First-principles data

According to harmonic transition-state theory on rev-vdW-DF2, the reaction SiHF2* → SiHF* + F* on Si-terminated ZrSi2(021) (axes c < a < b) (remark: this method missed its lab check on barriers) has a log10 of the forward rate constant in s⁻¹ at 200 °C of 2.4, a log10 of the forward rate constant in s⁻¹ at 300 °C of 4.2, a log10 of the forward rate constant in s⁻¹ at 400 °C of 5.4 and a log10 of the reverse rate coefficient in s⁻¹ per surface site at 300 °C, for unit coverages of the reacting species of 3.9.
According to harmonic transition-state theory on r²SCAN+rVV10//rev-vdW-DF2, the reaction RhO(Cp)* → RhO* + (Cp)* on Rh(100) (remark: the same calculation in rev-vdW-DF2 missed its lab check on barriers; a bond is so stretched that an adsorbate may be little more than its pieces) has a log10 of the forward rate constant in s⁻¹ at 200 °C of 6.1, a log10 of the forward rate constant in s⁻¹ at 300 °C of 7.2 and a log10 of the forward rate constant in s⁻¹ at 400 °C of 8.0.
According to harmonic transition-state theory on rev-vdW-DF2, the reaction Al(N(CH3)2)Br2* → Al(N(CH3)2)Br* + Br* on Al-terminated D023-ZrAl3(110) (remark: this method missed its lab check on barriers) has a log10 of the forward rate constant in s⁻¹ at 200 °C of 11.8, a log10 of the forward rate constant in s⁻¹ at 300 °C of 12.0, a log10 of the forward rate constant in s⁻¹ at 400 °C of 12.1, a log10 of the reverse rate coefficient in s⁻¹ per surface site at 300 °C, for unit coverages of the reacting species of 10.7 and a log10 of the reaction probability per gas-surface collision at 300 °C of 0.0.
According to harmonic transition-state theory on optB88-vdW//rev-vdW-DF2, the reaction Mo(CH2CHCH2)Cp(CO)2* → Mo(CH2CCH2)Cp(CO)2* + H* on Mo(321) precovered with 1.8 CH2CHCH2 per nm² (cell cross-section 1.67 nm^2) (remark: the same calculation in rev-vdW-DF2 missed its lab check on clean surfaces' barriers; the layer rearranges into a higher form than its reference, and a lower one may exist; an adsorbate's ring lies on the surface, and has nearly left its metal; the search may have missed a lower arrangement of the layer; may be too fast, as any rise to the separated fragments isn't counted) has a log10 of the forward rate constant in s⁻¹ at 200 °C of 3.8, a log10 of the forward rate constant in s⁻¹ at 300 °C of 5.6 and a log10 of the forward rate constant in s⁻¹ at 400 °C of 6.8.
At the harmonic transition-state theory on optB88-vdW//rev-vdW-DF2 level, the reaction Rh(CH2CHCH2)(CO)2* → Rh(CO)2* + CH2CHCH2* on Si-terminated MnP-type RhSi(011) (axes b < a < c) precovered with 7.6 CH3 per nm² (cell cross-section 1.58 nm^2) (remark: the same calculation in rev-vdW-DF2 missed its lab check on clean surfaces' barriers; the layer rearranges into a higher form than its reference, and a lower one may exist; the saddle has no imaginary mode on a rigid slab; the search may have missed a lower arrangement of the layer; may be too fast, as any rise to the separated fragments isn't counted) shows a log10 of the forward rate constant in s⁻¹ at 200 °C of 11.4, a log10 of the forward rate constant in s⁻¹ at 300 °C of 11.8 and a log10 of the forward rate constant in s⁻¹ at 400 °C of 12.1.
According to harmonic transition-state theory on rev-vdW-DF2, the dissociation of adsorbed HCOOH into adsorbed HCOO and H on CO-precovered Ir(111) (7.8 CO per nm²) (cell cross-section 1.03 nm^2) (remark: this method missed its lab check on clean surfaces' barriers; the layer rearranges into a higher form than its reference, and a lower one may exist) has a log10 of the forward rate constant in s⁻¹ at 200 °C of 9.5, a log10 of the forward rate constant in s⁻¹ at 300 °C of 10.1, a log10 of the forward rate constant in s⁻¹ at 400 °C of 10.6 and a log10 of the reverse rate coefficient in s⁻¹ per surface site at 300 °C, for unit coverages of the reacting species of 5.8.
At the harmonic transition-state theory on r²SCAN+rVV10//rev-vdW-DF2 level, the reaction Hf(HBr)N* → HfN* + HBr* on Hf/N-terminated HfN(100) (remark: the same calculation in rev-vdW-DF2 missed its lab check on barriers; freeing the products takes more than this barrier; a reactant or product has no intact minimum; further bonds break past the saddle) shows a log10 of the forward rate constant in s⁻¹ at 200 °C of 9.4, a log10 of the forward rate constant in s⁻¹ at 300 °C of 10.0 and a log10 of the forward rate constant in s⁻¹ at 400 °C of 10.4.
According to harmonic transition-state theory on optB88-vdW//rev-vdW-DF2, the reaction SiBr3I* → SiBr3* + I* on Si-terminated Mo5Si3(110) (remark: the same calculation in rev-vdW-DF2 missed its lab check on barriers; DFT didn't follow the whole path) has a log10 of the forward rate constant in s⁻¹ at 200 °C of 11.7, a log10 of the forward rate constant in s⁻¹ at 300 °C of 11.9, a log10 of the forward rate constant in s⁻¹ at 400 °C of 12.0, a log10 of the reverse rate coefficient in s⁻¹ per surface site at 300 °C, for unit coverages of the reacting species of -4.3 and a log10 of the reaction probability per gas-surface collision at 300 °C of 0.0.